r2SCAN+DMFT on the frontier bands at 600 K with U = 3.8 eV and J = 0.4 eV, paramagnetic predicts that MgMo2O4 (Fd-3m) (u: 3.8, j: 0.4, bands: r2scan, kelvin: 600) has a paramagnet's gap by DMFT on the frontier bands of 1.93 eV and a paramagnet's lasting local moment along one axis by DMFT on the frontier bands of 2.9 μB.